| Compound | Symmetry | measured | Functional | Remark | Formation energy [eV per atom] |
|---|---|---|---|---|---|
| FeHfF6 | R-3 | - | TM | doubtful: it includes the strain energy of another functional's geometry | -3.11 |
| In3Ga4Sb3As4 | R3m | - | PBEsol | - | -0.15 |
| Hg1 S1 | P6_3/mmc | Hg1 S1 (phase not stated): formation enthalpy -58.2 kJ/mol (298 K) | rev-vdW-DF2 | - | 0.00 |
| B3 In3 N4 Sb2 | Amm2 | - | rev-vdW-DF2 | - | 0.13 |